Computed values

| compound | space group | system | theory | remark | result |
|---|---|---|---|---|---|
| Nb$_{5}$Ta$_{3}$ | P4/mmm | neutral niobium monovacancy (site 3 of 3), 32-atom cell, Nb-rich | HSE06 hybrid DFT | doubtful: it includes the strain energy of another functional's geometry | defect formation energy 3.14 eV |
| Al$_{5}$CoNb | P4/mmm | neutral cobalt monovacancy, 28-atom cell | OFR2 | - | density of states within about 0.4 eV of the Fermi level 0.505 states/eV per atom |
| GaTi$_{3}$Zn$_{2}$ | P4/mmm | (110) surface, 4.0 Å film | DFT-LDA | - | work function 3.59 eV |
| NaNb3O8 | Pmmn | Ta substituting for Nb (4-fold site), 1 in 12 | HSE06 hybrid DFT | - | computed widest gap near the Fermi level 4.135 eV; computed gap between filled and empty levels 4.135 eV |
| Ga$_{3}$In$_{3}$STe$_{5}$ | Cm | atomically thin sheet, 2 layers | r²SCAN+D3(BJ) | - | computed band gap 1.29 eV |
| Al$_{2}$AsBi | I$\bar{4}$2d | (110) surface, 6.4 Å film | MS0 | - | ionization energy 4.93 eV |
| φ-Al$_{10}$Mn$_{3}$ | - | manganese-site iron, 1 in 6 | r2SCAN meta-GGA | - | substitution energy -0.03 eV |
| Ir2AuSi2 | I4/mmm | (101) surface, 3.5 Å film | HSE06 hybrid DFT | doubtful: it includes the strain energy of another functional's geometry | surface energy 1.83 J/m2 |
| WSeTe | Pmmn | sheet, 1 layer | optB86b-vdW | - | ionization energy 5.03 eV |
| Cs4CaF5 | I4/m | neutral Ca interstitial, 30-atom cell | r²SCAN+SOC | - | density of states within about 0.4 eV of the Fermi level 0.194 states/eV per atom |
| AlIn$_{3}$P$_{2}$Sb$_{2}$ | Amm2 | neutral phosphorus antisite on the antimony site (next to 4 In), 32-atom cell | GGA-PBEsol | - | computed gap between filled and empty levels 0.053 eV |
| ScZn$_{3}$Zr$_{2}$ | P4/mmm | neutral zirconium monovacancy, 24-atom cell, from the pure elements | PET-OMat-S (machine-learned potential) | - | defect formation energy 1.83 eV |